{"formula": "Mg4ZnSeTe4", "sg": "#8", "case": "+2.25% isotropic strain within the (001) plane", "xc": "TASK", "calculated smallest direct gap [eV]": 3.604}
{"formula": "HgS", "sg": "R3m", "xc": "HSE06", "calculated smallest direct gap [eV]": 0.453, "observed": "HgS (P3121): band gap 2.0 eV (red form)"}
{"formula": "Sr2CaIrS6", "sg": "P21/c", "xc": "PBEsol", "N(E) within ~0.4 eV of EF [states/eV per atom]": 0.623, "isotropic shear modulus μ (Hill approximation) [GPa]": 24.12, "Young's modulus (Voigt–Reuss–Hill average) [GPa]": 63.28, "Poisson's ratio (Voigt–Reuss–Hill average)": 0.312, "longitudinal acoustic velocity (polycrystalline average) [km s⁻¹]": 4.392, "polycrystalline transverse sound velocity [km s⁻¹]": 2.297}
{"formula": "VSi", "sg": "Fm-3m", "xc": "AM05", "E_form [eV atom⁻¹]": -0.04}